Simulation summary

Task: estimate the HSE06 result for trigonal GaBNP (space group P3m1) (at 5 GPa).
Answer: calculated band gap 1.49 eV

Q: What does PBEsol give for a sheet of ScBiSTe2?
A: The calculated band gap is 0.85 eV.

Q: What does LDA give for TlI (space group Fm-3m)?
A: The calculated band gap is 2.01 eV.
In experiments on TlI (Cmcm), the band gap is 2.79 eV.

Task: estimate the HSE03 result for tetragonal CSi9 (space group I-4) (+1.5% shear strain between [100] and [001]).
Answer: calculated band gap 1.12 eV

Task: estimate the GW (G0W0@PBE) result for trigonal MoWS3Se (space group P3m1) (-3% uniaxial strain along [0001]).
Answer: calculated band gap 0.97 eV

Task: estimate the PBE0@PBE result for cubic ordered Mg0.75Cd0.25S (space group P-43m).
Answer: calculated band gap 4.45 eV

Q: What does r²SCAN give for orthorhombic Sn8HgAu (space group C222)?
A: The calculated band gap is 0.00 eV.

Task: estimate the PBE0@PBE result for cubic Zr2SrBaO6 (space group Fm-3m) (on the lattice of BaCaZr2O6).
Answer: calculated band gap 5.85 eV

Task: estimate the r²SCAN result for NbCl4 (space group C2/m) (at 0.5 GPa).
Answer: calculated band gap 1.22 eV

Task: estimate the HSE06@PBE result for GaAlN2 (space group P3m1) (-1% biaxial strain in the (0001) plane).
Answer: calculated band gap 4.28 eV

Task: estimate the PBE result for tetragonal In5N3As2 (space group I-4m2).
Answer: calculated band gap 0.00 eV

Q: What does WC give for LiSbSe2 (space group Cm) (+3% biaxial strain in the (001) plane) (remark: doubtful: the gap is so narrow that the bands may be crossed or inverted)?
A: The calculated band gap is 0.08 eV.

Task: estimate the PBE0@PBE result for delta-PbCsI3.
Answer: calculated band gap 3.84 eV

Q: What does HSE06 give for monoclinic Hf3Si3N8 (space group Pm)?
A: The calculated band gap is 3.29 eV.

Q: What does HSE06 give for cubic C (space group Fd-3m)?
A: The calculated band gap is 5.33 eV.
In the lab, it shows a band gap of 5.3 eV (diamond, 0 K).

Q: What does PBEsol give for tetragonal ordered Hf0.25Zr0.75O2 (space group P-4m2)?
A: The calculated band gap is 4.04 eV.